{"compound": "cubic Y2O3", "space_group": "Ia-3", "system": "Ge on Y's site next to a vacancy of Y, charge -1, spin 1/2, on the Y site with 6 O at a mean 2.28 Å and the Y site with 6 O at a mean 2.28 Å, about C1 symmetry, nucleus: Y with 6 O at 2.20 to 2.50 Å, 2.22 Å from the atom with the most spin", "method": "hybrid DFT (HSE06)", "remark": "this charge is never the stable one; the isotropic part lacks core polarization", "principal ⁸⁹Y hyperfine value (smallest in size) [MHz]": 7.89, "principal ⁸⁹Y hyperfine value (middle in size) [MHz]": 8.50, "principal ⁸⁹Y hyperfine value (largest in size) [MHz]": 8.74}